{"formula": "amorphous In-Ga-O with In:Ga = 1:5", "case": "In atom (bonded to 5 O; 3.75 Å from the defect) at an O vacancy (charge +2; the missing O was bonded to 3 Ga; nearest metals Ga at 2.1 Å, Ga at 2.5 Å, Ga at 2.8 Å, Ga at 3.1 Å and Ga at 3.2 Å)", "xc": "r2SCAN", "remark": "not checked against measurements; a learned potential made the glass; without the cell's charged background, about 0.2 eV higher per unit of positive charge; with the core hole its sign may differ", "In 1s BE shift (initial state only) vs. mean In BE of the defect-free film [eV]": -0.16, "initial-state contribution to the In 1s binding energy shift, referenced to the same atom with no defect present [eV]": -0.04}
{"formula": "HfZrO4", "sg": "Pc", "case": "point defect Ag(Hf), polar orthorhombic phase, Hf and Zr in alternate (001) planes, charge +1, spin 1, about C1 symmetry, nucleus: O with 1 Ag at 2.06 Å, 1 Hf at 2.20 Å and 2 Zr at 2.20 to 2.34 Å, 2.52 Å from the atom with the most spin", "xc": "r²SCAN on HSE06 geometries", "remark": "a lower, rearranged state exists", "¹⁷O quadrupolar coupling constant C_Q [MHz]": -5.19, "Voronoi atomic spin population ρ [electrons]": 0.088}
{"formula": "amorphous In-Ga-Zn oxide (In:Ga:Zn = 2:3:1)", "case": "Ga atom (bonded to 4 O; 3.73 Å from the defect) at an O vacancy (charge 0; the missing O was bonded to 1 In and 2 Ga; nearest metals Ga at 1.7 Å, Ga at 1.8 Å, In at 2.6 Å, In at 3.2 Å and Zn at 3.5 Å)", "xc": "HSE06 on r²SCAN geometries", "remark": "such values missed their lab check; a learned potential made the glass", "⁷¹Ga C_Q [MHz]": 16.5}
{"formula": "(111)-oriented germanium in which every top surface atom carries one H atom", "case": "etch step (*Ge)SiH3 → *GeH + SiH2(g) (SiH2 leaving), 1.25 nm² surface cell", "xc": "r²SCAN+rVV10", "Δμ per cell along the outward normal (final minus initial surface, any gaseous product removed) [e Å]": -0.01}